When a Zn atom (bonded to 5 O at 1.98 to 2.40 Å) in a-In-Zn-O (cation ratio In:Zn = 1:3) (quenched sample no. 2, free of defects) is calculated with r2SCAN with semicore states (remark: such values missed their lab check; a learned potential made the glass), the zinc-67 quadrupolar coupling C_Q is 19.9 MHz.

When Pca2_1 HfO2:(La,Si) with 6.25% La and 3.12% Si on the cation sublattice and 1.56% charge-compensating V_O on the O sublattice (stress-free, one Hf29La2SiO63 SQS, monodomain, 1 = long axis, 3 = polarization direction with fluorite as the nonpolar reference) is calculated with HSE (remark: not checked against measurements; a more distorted form of the stress-free polar phase is lower), the d33 piezoelectric coefficient is -1.5 pm/V, the d31 piezoelectric coefficient is -4.7 pm/V, the d32 piezoelectric coefficient is -1.2 pm/V, the d15 piezoelectric coefficient is -3.0 pm/V, the d24 piezoelectric coefficient is 7.4 pm/V and the substrate-clamped piezoelectric response d33,f along c is -3.20 pm/V.

When an O atom (bonded to C and Hf; one of 4 alike) of intact adsorbed Hf(OiPr)4 on hydroxylated alpha-phase Al2O3 (0001) with 15.3 × 10¹⁴ bridging OH groups per cm² (θ = 0.73 nm⁻²) is calculated with PBEsol ΔSCF on r2SCAN+rVV10 geometries (remark: not checked against measurements), the core-level O 1s binding-energy shift (relative to O bonded to C and Hf in gaseous Hf(OiPr)4) is -0.72 eV.

When an unsupported 2-cation-layer HfO2 (101) slab cleaved from the tetragonal P42/nmc phase (top and bottom surfaces each with 4 H2O added per 45 Å², Miller indices of the 3.6 × 3.6 × 5.2 Å cell) is calculated with r2SCAN+rVV10 (remark: not checked against measurements; it may have no barrier to the lower form; only metastable), the mean interplanar spacing of cation planes 1 and 2 over both film surfaces, indexed from each surface inwards is 3.047 Å.

When gaseous SiH3(NSi2H6) (name: trisilylamine (TSA)) is calculated with PBE0-D3(BJ)//ωB97X-D3(BJ) (remark: not checked against measurements), the ionisation energy (vertical) is 9.44 eV and the first adiabatic ionization energy is 8.96 eV.

When gaseous GeMe3(NC4H8) (name: trimethyl(pyrrolidino)germane) is calculated with PBE0-D3(BJ)//ωB97X-D3(BJ) (remark: not checked against measurements), the ionisation energy (vertical) is 7.58 eV and the first adiabatic ionization energy is 6.80 eV.

We ran rev-vdW-DF2 on the reaction CH3CH* → CH2CH* + H* on Ru(10-15) (remark: not checked against measurements) and found that its ΔE_rxn (species adsorbed separately) is -0.38 eV.

We ran ωB97M-V//r2SCAN+rVV10 on the ligand transfer F* + SiCl2(CH3)2 → Cl* + SiFCl(CH3)2, which hands Cl to a top Al atom (originally bonded to 5 F) on α-AlF3(01-12) at the pentacoordinated surface site (1.92 nm² slab cell) (remark: r2SCAN+rVV10 missed its lab check on barriers) and found that its intrinsic barrier from the adsorbed state is 0.32 eV, its ΔETS (relative to the separated reactants) is -0.68 eV and its reverse activation barrier relative to the adsorbed products is 0.53 eV.

When the loss of one H atom from adsorbed CH3CH to the Al/Ni-terminated NiAl(110) surface, leaving CH2CH* and H* is calculated with r2SCAN+rVV10//rev-vdW-DF2 (remark: the same calculation in rev-vdW-DF2 missed its lab check), the forward activation barrier from the adsorbed reactant is 0.52 eV.

When the aqueous conversion of [Hf(SO3)(OH)2(H2O)3] (pentagonal bipyramidal, singlet, ligand bound by 2 O) to [Hf(HSO3)(OH)3(H2O)2] (octahedral, singlet, ligand bound by 1 O, protonated at O) (balanced by liquid water; ligand, in any protonation state: sulfite) is calculated with PBE0-D3(BJ)/SMD//B3LYP-D4 with no outer waters (remark: not checked against measurements), the ΔG°(25 °C) is -8.9 kJ/mol.

We ran HSE on an O interstitial in gallium nitride (GaN) (zero net charge) and found that its d(O–N) for the 2nd closest N atom is 2.44 Å and its O–N stretching force constant for the 2nd nearest N atom is 4.3 eV/Å².

When the reaction Rh(CH2CHCH2)3* → Rh(CH2CHCH2)2* + CH2CHCH2* on Rh(111) precovered with 5.1 H per nm² (1.57 nm² cell) is calculated with r2SCAN+rVV10//rev-vdW-DF2 (remark: the same calculation in rev-vdW-DF2 missed its lab check on clean surfaces' barriers; only an estimate, as no saddle converged; the slab's lower magnetic state isn't used), the forward activation barrier from the adsorbed reactant is 0.44 eV.

When S in place of one Ni atom 0.3 Å below the Ni/Si-terminated NiSi(111) surface (axes b < a < c, S relaxes off the site) is calculated with rev-vdW-DF2, the perpendicular height of sulfur measured from the outermost atoms of the clean surface is 0.80 Å, the S off-centering distance is 1.65 Å, the closest sulfur–silicon contact distance is 2.31 Å, the Bader charge of the sulfur atom is -1.11 e and the maximum atomic displacement d_max in the host is 0.82 Å.

We ran GGA-PBEsol on Ba-substituted m-phase Hf0.5Zr0.5O2 (P21/c) with a Ba cation fraction of 3.12% and a compensating O-vacancy fraction of 1.56% (epitaxial constraint: polar phase (111), biaxial strain +3%, orientation of lowest energy for this phase, 1 SQS, Zr16Hf15BaO63) (remark: not checked against measurements) and found that its smallest pseudocubic lattice constant is 4.983 Å, its intermediate-length cell edge in the pseudocubic setting is 5.159 Å and its longest pseudocubic lattice parameter is 5.348 Å.

When the gas-phase reaction TiI4 + H2 → TiHI3 + HI is calculated with transition-state theory on r2SCAN-D4//PBE0-D3(BJ) (remark: not checked against measurements; the saddle lies below the separated products), the log10 of the pseudo-first-order rate constant in s⁻¹ at 100 Pa of co-reactant and 200 °C is -13.3, the log10 of the pseudo-first-order rate constant in s⁻¹ at 100 Pa of co-reactant and 300 °C is -10.1 and the log10 of the pseudo-first-order rate constant in s⁻¹ at 100 Pa of co-reactant and 400 °C is -7.9.

When a pair of neutral Fe and Os atoms in vacuum (lowest electronic state obtained, classical binary collision, repulsive part of the potential only, osmium on iron at rest, incident energy in the lab frame) is calculated with scalar-relativistic r2SCAN (remark: not checked against measurements), the nuclear stopping power per unit atomic number density at 441 eV is 606 eV Å², the nuclear stopping power per unit atomic number density at 1322 eV is 1220 eV Å², the nuclear stopping power per unit atomic number density at 4406 eV is 2400 eV Å² and the nuclear stopping power per unit atomic number density at 13219 eV is 4030 eV Å².